{"compound": "B2 IrAl", "space_group": "Pm-3m", "method": "PBE", "bulk elastic modulus [GPa]": 230}
{"compound": "Mg2ZrSiO6", "space_group": "R3", "method": "MACE-MPA-0 (machine-learned potential)", "bulk elastic modulus [GPa]": 141}
{"compound": "SiHfCN", "space_group": "P4/mmm", "method": "MACE-MPA-0 (machine-learned potential)", "bulk elastic modulus [GPa]": 241}
{"compound": "B2 TiRu", "space_group": "Pm-3m", "method": "PET-OMat-S (machine-learned potential)", "bulk elastic modulus [GPa]": 206}